Simulation summary

[DFT-r2SCAN] Gd7Ni8SbO16 [P-1] (remark: the magnetic order is undecided): total magnetic moment per atom = 1.28 μ_B/atom
[DFT-r2SCAN] AgHf14ZrO32 [P1]: formation energy = -3.52 eV atom⁻¹
[HSE06+D3] W7MoS16 [R3m]: cell volume per atom = 16.7 Å³/atom
[the study of doping limits (r²SCAN, against HSE06's band edges)] spinel ZnIn2O4: p-type doping limit relative to the valence band maximum = 2.04 eV, n-type doping limit below the CBM = -0.90 eV
[DFT-r2SCAN] DyHg3 [P63/mmc]: mass density = 13.70 g cm⁻³, decomposition energy (negative if stable) = -47 meV atom⁻¹, DOS(E_F) = 0.45 per eV per atom
[DFT-r2SCAN] Ba4In2Te2S5 [P4/mbm], (211)-oriented surface: surface formation energy = 0.52 J m-2
[DFT-r2SCAN] InAlN2 [Pmc21]: mass density = 5.52 g cm⁻³, decomposition energy (negative if stable) = 39 meV atom⁻¹, energy of cohesion = 4.72 eV atom⁻¹
[r²SCAN, against HSE06's band edges] Bi12SnO20 [I23], Fe replacing Sn (Fe_Sn): donor transition level below the conduction band minimum = 2.22 eV, acceptor charge transition level referenced to the VBM = 1.30 eV, depth of the deepest CTL from the closest band edge = 1.30 eV
[DFT-r2SCAN] Na2NiO3 [C2/m], (110)-oriented surface, ISPIN = 1: surface formation energy = 1.09 J m-2
[r²SCAN, against HSE06's band edges] γ-boron, substitutional Cu: donor transition level below the conduction band minimum = 1.25 eV, acceptor charge transition level referenced to the VBM = 1.90 eV, depth of the deepest CTL from the closest band edge = 0.97 eV
[DFT-r2SCAN] Co4RuAl [C2/m]: total magnetic moment per atom = 1.41 μ_B/atom
[DFT-r2SCAN] infinite-layer SrCuO2 [P4/mmm]: computed E_gap = 0.10 eV [expt.: SrCuO2 (phase not stated): optical gap = 1.8 eV (charge-transfer gap)]
[DFT-r2SCAN] Sc32CuSb31 [Im-3m]: cell volume per atom = 23.5 Å³/atom
[the study of a defect (r²SCAN, against HSE06's band edges)] BaTa6O16 [Amm2], Mn replacing Ta (Mn_Ta): defect formation energy (DFE) with E_F at the center of the band gap, under defect-favoring growth conditions = 0.50 eV
[r²SCAN+rVV10] HgCd2Se3 [Cc]: mass density = 6.41 g cm⁻³, decomposition energy (negative if stable) = 12 meV atom⁻¹, energy of cohesion = 2.47 eV atom⁻¹
[r²SCAN+rVV10] Tb2AgZn [P4/mmm], (001)-oriented surface: surface formation energy = 1.47 J m-2
[r²SCAN+rVV10] C6O2F4 [P21/c]: formation energy = -0.79 eV atom⁻¹
[r²SCAN+rVV10] Ag2SnTe3 [Cc], (113)-oriented surface: surface formation energy = 0.43 J m-2
[DFT-r2SCAN] Cd3Ga2Te6 [C2]: mass density = 5.58 g cm⁻³, decomposition energy (negative if stable) = 18 meV atom⁻¹, energy of cohesion = 2.53 eV atom⁻¹
[DFT-r2SCAN] Pd6Ag2S [Fm-3m], (110)-oriented surface: surface formation energy = 1.26 J m-2
[DFT-HSE06] kesterite Ag2ZnGeS4 [I-4]: computed E_gap = 2.15 eV [expt.: Ag2ZnGeS4 (phase not stated): band gap = 2.5 eV (powder)]
[r²SCAN+rVV10] BaHfN2 [P4/nmm]: formation energy = -1.64 eV atom⁻¹
[r²SCAN+rVV10] columbite-type CdV2O6, (010)-oriented surface: ionization potential = 8.07 eV
[r²SCANh] LiNiSnO4 [Imma]: cell volume per atom = 10.8 Å³/atom